Crystal	Case	Theory	Remark	log10 of the ratio of the uptake rate on Co(0001) to that on SiOCH at 250 °C	log10 of the ratio of the uptake rate on Co(0001) to that on SiOCH at 350 °C
bare Co(0001) vs. methylated a-SiO$_{2}$ as a SiOCH model (2.8 nm⁻² Si-CH$_{3}$, 1.4 nm⁻² OH)	initial uptake of bis(ethylcyclopentadienyl)ruthenium after the inhibitor acetylacetone (enol) (100 Pa; a layer with a one-molecule gap in each cell wherever it stays), precursor partial pressure 10 Pa	transition-state theory on rev-vdW-DF2//r²SCAN+rVV10 (no better than guessing on published processes)	this method missed its lab check on sticking probabilities; first steps on ideal surfaces, not a film's selectivity; one patch of a glass that a learned potential made; the slab may have a lower form; this approach missed its lab check on selectivity; uptake on Co(0001) may be too high; uptake on SiOCH may be too high	13.8	10.9